Simulation summary

Calculations on orthorhombic ReMo2TiS8 (Pmm2) (biaxial ε∥ = -1%, (010) plane) with PBE+D3(BJ) yield a volume of 16.8 Å³ per atom.